Hg₇Se₆Te in R3m (under 1.5 GPa pressure) was studied in DFT (PBEsol), where its volume equals 28.8 Å³ per atom.
SrAl₂Y in Fm3̄m was studied in r2SCAN meta-GGA, where its formation energy equals -0.21 eV per atom.
Al₂B₃N₅ in R3m (-2.25% (0001) biaxial strain) was studied in DFT-LDA, where its volume equals 7.2 Å³ per atom.
Within r2SCAN meta-GGA, Ni₄GaAs₃ in P6̄m2 is found to have a volume of 14.0 Å³ per atom.
Within Stillinger-Weber (force field), Cd3HgSTe3 in P3m1 (-1% uniaxial strain along [11-20]) is found to have a lowest optical phonon at the zone centre (negative if imaginary) of 33.70 cm⁻¹.
Within DFT (PBEsol), RbKLi2Se2 in P4mm is found to have a volume of 24.9 Å³ per atom.
LaCr₂Ge₂C in P4/mmm was studied in r2SCAN meta-GGA, where its lattice constant a equals 4.054 Å, its lattice constant c equals 5.762 Å, its density equals 7.016 g/cm³, its mean distance to the nearest neighbour equals 2.351 Å and its mean distance from Ge to its 14 nearest neighbours equals 2.981 Å.
Within HSE06 hybrid DFT, TiCrMo in Imma is found to have a formation energy of 0.34 eV per atom.
Within rVV10, Re2MoS4Se2 in P-6m2 (remark: without LO-TO splitting) is found to have a highest zone-center phonon frequency of 348 cm⁻¹.
Ca₂FeCo₃Si₂P₂ in C2 was studied in DFT (PBEsol), where its formation energy equals -0.84 eV per atom.
YCuSn in P4/nmm was studied in PET-OMat-S (machine-learned potential), where its bulk modulus equals 74 GPa.
Cs₂ThCl₄Br₂ in C2/m was studied in r²SCAN+D3(BJ)+SOC (remark: doubtful), where its hole mass (harmonic mean over directions) equals 3.678 m_e.